| compound | symmetry | case | theory | remark | result |
|---|---|---|---|---|---|
| Ga dangling bond (backed by two As and one O) with added OH near the interface of Al2O3 on Ga-terminated GaAs(001) | - | within GaAs at 0.5 Å from interface 2, formed by Al2O3 and the lower GaAs(001) surface ending in a cation plane | DFT (r2SCAN) | one site in one model; the site was built around H, so may be tight; a lower structure may be missing; not checked against measurements | E_pass with O2 and H2 molecules, E_F at midgap of GaAs, negative means exothermic -3.77 eV; passivation energy ΔE_pass with H2O as precursor and 1/2 H2 as by-product (negative = exothermic), E_F at midgap of GaAs -1.28 eV |
| hydroxylated monoclinic ZrO2(-111) with 2.3 singly coordinated (terminal) OH, 2.3 bridging OH and 2.3 H2O per nm² | - | reaction O-H* + MgCp2 → O-Mg(C5H5)* + CpH (first ligand exchange), 1.33 nm² surface cell | r²SCAN+rVV10 | - | R(H-C) in the transition-state geometry, new bond 1.43 Å; R(Mg-O) in the transition-state geometry, new bond 1.96 Å; d(O–H) at the TS (bond cleaved) 1.23 Å; length of the shortest of 5 scissile Mg–C bonds in the TS geometry 2.39 Å; TS bond length r(Mg–C), longest of 5 bonds broken in the reaction 3.33 Å; ν_i(TS), lower bound 957 cm^-1 |
| amorphous multicomponent oxide with In, Ga and Zn cations in a mole ratio of 3:2:1 | - | Ga atom (bonded to 5 O at 1.87 to 2.01 Å), quenched structure 8, no defects | DFT (r2SCAN) | such values missed their lab check; a learned potential made the glass | ⁷¹Ga quadrupolar coupling constant C_Q -7.5 MHz; quadrupole asymmetry parameter η 0.36 |
| Ni3Si | Pm-3m, No. 221 | ruthenium diffusing by the vacancy mechanism, occupying the Ni lattice site, associated with a missing Ni atom | optB86b-vdW on r²SCAN geometries | not checked against measurements | solute–vacancy binding energy (positive = attractive) 0.13 eV |
| amorphous In-Ga-O with In:Ga = 1:2 | - | O atom (bonded to 1 In and 2 Ga; 2.75 Å from the defect) at an O vacancy holding one H (charge +1; as H on metal; the missing O was bonded to 3 Ga; nearest metals Ga at 1.9 Å, Ga at 2.3 Å, Ga at 2.7 Å, Ga at 2.9 Å and Ga at 2.9 Å) | DFT (r2SCAN) | not checked against measurements; a learned potential made the glass; without the cell's charged background, about 0.2 eV higher per unit of positive charge; with the core hole its sign may differ | initial-state chemical shift of the O 1s binding energy from its mean in the defect-free film -0.01 eV; change in the atom's initial-state O 1s binding energy on introducing the defect 0.16 eV |
| the reaction Al(iPr-amd)Cl* → AlCl* + iPr-amd* on Al-terminated NiAl(100) | - | iPr-amd: N,N'-diisopropylacetamidinate | r²SCAN+rVV10//rev-vdW-DF2 | the same calculation in rev-vdW-DF2 missed its lab check; DFT didn't follow the whole path | forward barrier E_a,fwd, referenced to the adsorbed reactant 1.18 eV |
| reaction Ru(cymene)(chd)* + O* → Ru(cymene)* + cyclo[CH(O)CH2CH2CHCHCH]* on Ru(10-11) | - | chd: 1,3-cyclohexadiene, cymene: p-cymene | rev-vdW-DF2 | this method missed its lab check; the path may rise further; a much lower path may exist; only an estimate, as no saddle converged | barrier height from the separately adsorbed reactants 1.90 eV |
| substitutional Mg on the Ga site near the interface of Al2O3 on GaN(0001) | - | Al2O3/GaN interface 1, gallium-polar (0001) orientation of the GaN, 0.6 Å into the GaN | TASK | one site in one model; one charge is only metastable; the same calculation in HSE06 missed its lab check | ε(0/-1) − E_VBM, GaN -0.02 eV |